DFT results

[RPBE + transition-state theory with a kT/h prefactor] Si₂Ge-back-bonded Ge dangling bond near the interface of SiO₂ with strain-free Si₀.₅Ge₀.₅(001), 0.5 Å into the Si0.5Ge0.5 from interface 2, total charge 0, reaction: Ge-H + HF → Ge-F + H2 (remark: one path at one site in one model; not checked against measurements): log10 of the forward rate constant (s⁻¹) from the ZPE-corrected barrier at 125 °C = -1.1, log10 of the forward rate constant (s⁻¹) from the ZPE-corrected barrier at 400 °C = 4.8
[r2SCAN+rVV10] bilayer with ZrS₂ below and ZrSSe above, AbC CaB stacking, ZrSSe layered S-Zr-Se from the bottom, registry given bottom first, anions in caps, strained to a shared lattice constant a (remark: not checked against measurements): ΔE relative to AbC AbC stacking = 74.09 meV per unit cell, d_int (distance between the layers' facing atomic planes) = 3.560 Å, electrostatic potential step Δφ across the slab (vacuum above minus below) = -51.7 mV
[DD-PBE0 on HSE06 geometries] monoclinic ZrO2 (P21/c), C on O's site next to Sc on Zr's site, charge +1, spin 1, on the O site with 3 Zr at a mean 2.09 Å, about C1 symmetry, nucleus: Zr with 6 O at 2.04 to 2.33 Å and 1 C at 2.46 Å, 2.46 Å from the atom with the most spin: N↑ − N↓ in the atom's Voronoi cell = 0.091 electrons
[r2SCAN] amorphous In-Ga-Zn-O (In:Ga:Zn = 2:1:3), Zn atom (bonded to 4 O; 2.73 Å from the defect) at an O vacancy (charge +2; the missing O was bonded to 2 Ga and 1 Zn; nearest metals Ga at 1.4 Å, Zn at 2.2 Å, Ga at 2.5 Å, Zn at 2.7 Å and Zn at 2.8 Å) (remark: such values missed their lab check; a learned potential made the glass; includes a lasting rearrangement of the glass): C_Q (e²qQ/h) of ⁶⁷Zn = -15.4 MHz, quadrupolar asymmetry = 0.70
[r2SCAN+rVV10] a-Si₂N₂O (remark: a learned potential made the glass): calculated E_LUMO − E_HOMO, including tail states = 3.68 eV
[r2SCAN] tetragonal tungsten disilicide (I4/mmm), C11b crystal, stretched in the [111] direction, cell otherwise free to relax (remark: past the first instability in r2SCAN): smallest Christoffel matrix eigenvalue ρv² over all directions at 12.5% tensile strain = 74.8 GPa, smallest Christoffel matrix eigenvalue ρv² over all directions at 15% tensile strain = 39.5 GPa
[rev-vdW-DF2] solid Ga(C8H11N2)2(Me) (C8H11N2 has SMILES CC(C)N=Cc1ccc[n-]1), molecular crystal, P21/c symmetry, primitive-cell Z = 8, hypothetical structure with the Al analogue as template: density = 1.341 g/cc, unique-axis length = 9.285 Å
[r2SCAN on HSE06 geometries] zircon-type hafnium silicate, vacancy–boron complex (Vac_O–B_Si), charge 0, spin 1/2, about Cs symmetry, nucleus: Hf with 7 O at 2.10 to 2.26 Å, with the most spin (remark: hardly checked against measurements for such a metal; the orbital term is left out, and may be large; the isotropic part lacks core polarization): isotropic component of the ¹⁷⁷Hf hyperfine tensor = 176 MHz, ¹⁷⁷Hf anisotropic hyperfine parameter b (A∥ = a + 2b) = 13.2 MHz
[DD-RSH-CAM] InAlP2 (P-4m2), Na on Al's site: (0/-) acceptor level above the valence band = 0.38 eV, (0/-) acceptor level below the conduction band = 2.00 eV, (-/2-) double acceptor level above the valence band = 0.75 eV, (-/2-) double acceptor level below the conduction band = 1.62 eV
[r2SCAN] Ni2Al3 (P-3m1), Sn migration by the vacancy mechanism, starting from Sn on Ni's site and a vacancy of Ni, whose lowest pair has Sn moved to Al's site, rich limits set by the pure elements or spontaneous vacancies, ignoring other compounds (remark: this method missed its lab check; an upper bound; diffusion in real samples may be far faster): Ni-rich activation energy for diffusion via equilibrium vacancies = 3.61 eV, Al-rich activation energy for diffusion via equilibrium vacancies = 2.01 eV
[HSE06 on r2SCAN geometries] amorphous indium gallium oxide with an atomic In:Ga ratio of 1:1, O atom (bonded to 1 In and 2 Ga; 2.70 Å from the defect) at an O vacancy holding one H (charge -1; as H on metal; the missing O was bonded to 1 In and 2 Ga; nearest metals Ga at 2.0 Å, Ga at 2.2 Å, In at 2.3 Å, In at 2.8 Å and In at 3.5 Å) (remark: such values missed their lab check; a learned potential made the glass; metals trap two of the electrons, and in HSE06 such forms are almost never as stable as charge +1; includes a lasting rearrangement of the glass): ¹⁷O quadrupole coupling C_Q (eQV_zz/h) = 5.84 MHz
[HSE06] α-quartz GeO2 (P3121), N on O's site, net spin 2 μB at charge +1 and 1 μB at charge 0 (remark: the same atoms are lower as another defect): (+/0) donor level above the valence band = 1.44 eV, (+/0) donor level below the conduction band = 4.14 eV
[r2SCAN] amorphous In-Ga-Zn oxide (In:Ga:Zn = 2:3:1), O atom (bonded to 4 In; 3.64 Å from the defect) at an O vacancy (charge 0; the missing O was bonded to 2 In, 1 Ga and 1 Zn; nearest metals Zn at 1.6 Å, Ga at 1.7 Å, In at 2.4 Å, In at 2.6 Å and In at 3.5 Å) (remark: such values missed their lab check; a learned potential made the glass; the sign means little, as η is near 1): ¹⁷O quadrupole coupling C_Q (eQV_zz/h) = 1.62 MHz, quadrupolar asymmetry = 0.94
[HSE06 (partly with r2SCAN force constants) + T-matrix and Boltzmann transport] 4H-SiC (P63mc), Ba on C's site, 4H polytype, hexagonal (h) C site, charge +2, 2 unpaired electrons, no free-carrier scattering, 1e20 defects/cm³, averaged over directions (remark: the same calculation in r2SCAN missed its lab check on dopants that give free carriers; the defect's scattering is probably a little low; leaves out scattering by the defect's spin or reorientation; from a small supercell, whose images affect the defect strongly): lattice thermal conductivity κL at room temperature including only the force-constant perturbation of the defect = 207 W/(m K)
[LAK on r2SCAN geometries] amorphous gallium zinc oxide with an atomic Ga:Zn ratio of 1:5, O atom (bonded to 1 Ga and 2 Zn; 2.90 Å from the defect) at an O vacancy (charge 0; the missing O was bonded to 2 Ga and 1 Zn; nearest metals Ga at 1.3 Å, Ga at 1.5 Å, Zn at 2.6 Å, Zn at 3.1 Å and Zn at 3.1 Å) (remark: such values missed their lab check; a learned potential made the glass): ¹⁷O quadrupole coupling C_Q (eQV_zz/h) = 3.66 MHz
[HSE06 on r2SCAN+rVV10 geometries] polar orthorhombic (Pca21) HfO2 with In on 6.25% of the cation sites and compensating vacancies on 1.56% of the O sites, (111) film at 0% biaxial strain, one quasi-random Hf30In2O63 cell, uniform polarization reversal through the tetragonal structure: calculated band gap (at the transition state) = 5.19 eV
[TASK] 2 F at a regular As–As bond near the interface of Al₂O₃ on In₀.₅Ga₀.₅As(001) with an As-terminated surface, 1.2 Å deep in In₀.₅Ga₀.₅As, interface 1, top As-terminated In₀.₅Ga₀.₅As(001)/Al₂O₃ interface (remark: one site in one model; shallow levels aren't counted; the passivant doesn't stay bonded at the defect; the defect moves or rebonds away from this site; includes a wider rearrangement of the stack): thermodynamically stable charge state for EF at the In₀.₅Ga₀.₅As valence band maximum = 0.00 e, stable charge state for the Fermi level at the In₀.₅Ga₀.₅As conduction band minimum = -2 e
[LAK on r2SCAN geometries] amorphous InGaZnO4 of low density (5.24 g/cm³), O atom (bonded to 1 In and 2 Ga; 3.53 Å from the defect) at an O vacancy with one H 3.9 Å away (charge -1; as H on metal; the missing O was bonded to 2 In and 1 Ga; the metals nearest to the vacant site are In at 1.6 Å, In at 2.0 Å, In at 2.9 Å, In at 3.5 Å and Ga at 3.5 Å) (remark: such values missed their lab check; a learned potential made the glass; metals trap two of the electrons, and in HSE06 such forms are almost never as stable as charge +1; the sign means little, as η is near 1): ¹⁷O quadrupole coupling C_Q (eQV_zz/h) = 4.41 MHz
[rev-vdW-DF2//r2SCAN+rVV10] Ge(111) with H termination away from the reaction site, reaction I* + H* → HI(g) (recombinative desorption) at two neighbouring top atoms (Ge-I and Ge-H), surface supercell of 1.25 nm² (remark: not checked against measurements): ΔE to the non-interacting products (reaction energy) = 2.26 eV
[rev-vdW-DF2] Al(CH3CH(CH2)CH3)2 adsorbed on Al/Cu-terminated θ-CuAl2(101): net adsorbate charge (Bader partitioning of the electron density) = 0.40 e, work function change upon adsorption at one adsorbate per 1.41 nm² = -0.17 eV, highest harmonic vibrational frequency of the adsorbate = 2993 cm-1
[DD-RSH-CAM] Ge4SeS3 (P-1), Si on Se's site, an ordered alloy: shortest Si–Ge separation, defect charge 0 = 2.46 Å, distance of the Si atom from the lattice site, charge 0 = 0.26 Å, shortest Si–Ge separation, defect charge -1 = 2.45 Å, distance of the Si atom from the lattice site, charge -1 = 0.10 Å, shortest Si–Ge separation, defect charge -2 = 2.46 Å, distance of the Si atom from the lattice site, charge -2 = 0.07 Å
[rev-vdW-DF2] adsorbate-free RuAl(110), ordered monolayer of the phosphonic acid C6H7O3P (R-PO(OH)2 → RPO3H* + ½ H2, R = phenyl), Γ = 3.19 molecules nm⁻², 2/cell (remark: r2SCAN+rVV10's magnetism here may be an artefact; a ring has leant over, and binds through its carbons): average number of bonds formed with the substrate = 6.5 per molecule, average length of the bonds between the molecule's oxygen and surface aluminum = 1.87 Å, average length of the bonds between the molecule's carbon and surface ruthenium = 2.27 Å, average length of the bonds between the molecule's carbon and surface aluminum = 2.31 Å, molecule–substrate bond length d(O–Ru) = 2.32 Å
[r2SCAN on HSE06 geometries] hexagonal gallium nitride, calcium–boron complex (Ca_Ga–B_Ga), charge 0, spin 1/2, about Cs symmetry, nucleus: B with 3 N at 1.45 to 1.54 Å, part of the defect, 2.9 Å from the atom with the most spin: CQ(¹¹B) = 3.34 MHz, N↑ − N↓ in the atom's Voronoi cell = -0.003 electrons
[r2SCAN+rVV10] β-Si₃N₄(0001) terminated with 6.0 NH₂ and 6.0 NH groups per nm², reaction N-SiBr3* + NH3 → N-SiBr2(NH2)* + HBr (co-reactant's ligand exchange; following N-H* + SiBr4 → N-SiBr3* + HBr; the grafted Si is bonded to one NH of the surface), simulation cell of area 1.50 nm² (remark: not checked against measurements): ΔE_ads of the pre-reaction complex (negative when bound) = -0.45 eV, overall reaction energy ΔE (isolated reactants → isolated products) = 0.26 eV, E_rxn at the preferred site among those considered (non-interacting reactants to non-interacting products) = 0.20 eV, energy of the adsorbed products relative to the separated reactants, prior to desorption = -0.09 eV, desorption energy E_des of the gaseous product = 0.36 eV